Simulation summary

Fe4Ir2GaSi (No. 115) / DFT-PBEsol / current-weighted MFP at 300 K: 17 nm / conductivity spin polarization (σ_maj − σ_min)/(σ_maj + σ_min): 81 %
cubic perovskite SrCrO3 / DFT-PBEsol / current-weighted MFP at 300 K: 5.0 nm / unsigned degree of spin polarization of the electric current: 0.0 %
ZrFePd6 (No. 123) / DFT-PBEsol / current-weighted MFP at 300 K: 24 nm / conductivity spin polarization (σ_maj − σ_min)/(σ_maj + σ_min): 56 %
CaCo2As2 (No. 139) / DFT-PBEsol / current-weighted MFP at 300 K: 6.5 nm / conductivity spin polarization (σ_maj − σ_min)/(σ_maj + σ_min): -6 %